{"compound": "HfTi2TaN4", "space_group": "P3m1", "system": "Zr_Ta defect (site 1 of 2), 25% Zr", "method": "HSE06", "density of states within about 0.4 eV of the Fermi level [states/eV per atom]": 0.275}
{"compound": "SrCu3", "system": "thin film exposing the (11-20) face, about 10 Å thick, with Au for the outermost Cu", "method": "HSE06", "remark": "doubtful", "density of states within about 0.2 eV of the Fermi level [states/eV per atom]": 0.344}
{"compound": "Na3CoO2", "space_group": "P42/mnm", "system": "Li substituting for Na (11-fold site), 1 in 24", "method": "PBEsol", "net spin moment of the cell [μB]": 16, "largest spin moment on one atom [μB]": 1.646}
{"compound": "InSb", "space_group": "P42/mnm", "system": "(101) surface, 12.0 Å film", "method": "PBEsol+D3(BJ)", "electron affinity [eV]": 4.12, "experimental value": "InSb (zincblende, F-43m): electron affinity 4.59 eV (298 K)"}
{"compound": "FrK2As", "space_group": "Fm-3m", "system": "Si substituting for As, 1 in 8", "method": "PBEsol", "net spin moment of the cell [μB]": 1, "largest spin moment on one atom [μB]": 0.517}
{"compound": "HfTi2S3Se3", "space_group": "Cm", "method": "BEEF-vdW", "volume [Å³ per atom]": 23.7}
{"compound": "HfZrZn4", "system": "thin film exposing the (100) face, about 8 Å thick ({11-20} on the underlying hexagonal axes), with Li for the outermost Zn", "method": "optB88-vdW", "work function [eV]": 3.46}
{"compound": "Mg4RhCu", "space_group": "I422", "system": "(100) facet, 6.3 Å film", "method": "WC", "work function [eV]": 2.96}
{"compound": "In6AlGa3P10", "space_group": "C2", "method": "HSE06", "volume [Å³ per atom]": 23.4}
{"compound": "YPt2Cu", "space_group": "I4/mmm", "system": "(100) surface, 8.2 Å film", "method": "HSE06", "calculated band gap [eV]": 0.00}
{"compound": "LaAl3O6", "space_group": "C2/c", "method": "MACE-MPA-0 (machine-learned potential)", "volume [Å³ per atom]": 13.4}
{"compound": "RhBiSe", "space_group": "P2_13", "system": "(001) facet, 9.4 Å film", "method": "r²SCAN", "electron affinity [eV]": 4.64}
{"compound": "Ir4Rh4Ni", "space_group": "I4/mmm", "method": "HSE06", "remark": "doubtful: it includes the strain energy of another functional's geometry", "formation energy [eV per atom]": 0.03}
{"compound": "Ca2IrRhZn4", "space_group": "Amm2", "method": "r2SCAN+SOC", "remark": "doubtful: the cell and its end members may not have kept one structure", "energy of mixing from CaRhZn2 and CaIrZn2 in the Cmcm structure [meV/atom]": -1.831}
{"compound": "In2AlAs2Sb", "space_group": "I-4m2", "system": "(100) facet, 10.8 Å film", "method": "PBEsol+D3(BJ)", "ionization potential [eV]": 4.68}
{"compound": "TaV2C2", "space_group": "R-3m", "system": "Zr_V defect, 1 in 14", "method": "HSE06", "density of states within about 0.4 eV of the Fermi level [states/eV per atom]": 0.351}
{"compound": "Si2SeS", "space_group": "P1", "method": "r2SCAN+rVV10", "mean distance from S to its 2 nearest neighbours [Å]": 2.155}
{"compound": "RuNi2Cu2", "space_group": "R-3m", "system": "(11-20) facet, 6.4 Å film", "method": "rMS-RPBEl", "net magnetic moment [μB per atom]": 0.25}
{"compound": "Pt9Sn2Bi", "space_group": "P4/mmm", "system": "Bi_Pt× defect (site 4 of 4), 24-atom cell, from the pure elements", "method": "r2SCAN+SOC", "remark": "doubtful: it includes the strain energy of another functional's geometry", "formation energy [eV]": 2.42}
{"compound": "HfPt3Se8", "system": "sheet", "method": "HISS", "calculated widest gap near the Fermi level [eV]": 1.558, "calculated gap between filled and empty levels [eV]": 1.558}
{"compound": "Zr5FeSb3", "space_group": "P63/mcm", "system": "Mn substituting for Fe, 1 in 4", "method": "SevenNet-l3i5 (machine-learned potential)", "substitution energy [eV]": 0.04}
{"compound": "K2BC3N3", "space_group": "Fdd2", "system": "(010) facet, 6.6 Å film", "method": "r²SCAN", "electron affinity [eV]": 1.13}
{"compound": "Nb2VPd9", "space_group": "P4/mmm", "system": "Va_Nb× defect, 24-atom cell", "method": "r²SCAN", "mean outward shift of the defect site's first shell of neighbours [Å]": 0.007, "largest shift of a host atom [Å]": 0.234}
{"compound": "SrNi2Mg3", "space_group": "P6/mmm", "method": "BLYP", "volume [Å³ per atom]": 21.5}
{"compound": "Ti5Ta2Nb", "space_group": "Fmm2", "method": "r²SCAN", "density of states within about 0.4 eV of the Fermi level [states/eV per atom]": 1.257}
{"compound": "PdNb2S4Se2", "space_group": "C2/m", "method": "vdW-DF3-opt2", "volume [Å³ per atom]": 20.0}
{"compound": "Mg4Te3S", "space_group": "Amm2", "method": "HSE06", "volume [Å³ per atom]": 31.8}
{"compound": "AlGa2N3", "space_group": "Cmc21", "method": "MACE-MPA-0 (machine-learned potential)", "volume [Å³ per atom]": 11.4}
{"compound": "Pt2Pd", "space_group": "I4/mmm", "system": "(110) facet, 9.8 Å film", "method": "LDA", "work function [eV]": 5.83}
{"compound": "Mg2HgZnS4", "space_group": "P3m1", "system": "(11-20) facet, 9.9 Å film", "method": "r²SCAN", "surface energy [J/m²]": 0.47}
{"compound": "V4N3", "space_group": "Fmmm", "method": "PBEsol", "volume [Å³ per atom]": 9.3}
{"compound": "PbMn2Br6", "space_group": "C2/m", "system": "sheet, 2 layers", "method": "LDA", "cleavage energy [J/m²]": 0.13}